First-principles data

| Crystal | Symmetry | System | Method | Computed band gap [eV] | experiment |
|---|---|---|---|---|---|
| vanadium boride V<sub>3</sub>B<sub>4</sub> | Immm | (100) facet, 4.4 Å thin film | DFT-LDA | 0.00 | - |
| Sn<sub>3</sub>Si<sub>5</sub>Ge<sub>4</sub> | P31m | - | optB88-vdW | 0.00 | - |
| Pb<sub>2</sub>SnSSe<sub>2</sub> | P3m1 | - | HSE | 0.57 | - |
| barium copper oxide BaCu<sub>2</sub>O<sub>2</sub> | I4<sub>1</sub>/amd | - | r²SCAN | 1.65 | - |
| cobalt aluminide | P6<sub>3</sub>/mmc | (10-10) facet, 7.0 Å thin film | GGA-PBEsol | 0.00 | bulk CoAl (Pm-3m): band gap = 0 eV (metallic, no gap) |
| titanium niobium germanide TiNbGe<sub>4</sub> | F222 | (110) facet, 6.6 Å thin film | GGA-PBEsol | 0.00 | - |
| 2H-silicon carbide | - | (11-20) facet, 4.6 Å film with H-terminated surfaces | WC | 3.60 | bulk SiC (2H, P63mc): band gap = 3.33 eV (indirect, exciton gap) |
| B2 MnRh | - | (110) facet, 4.2 Å thin film | PW91 | 0.00 | - |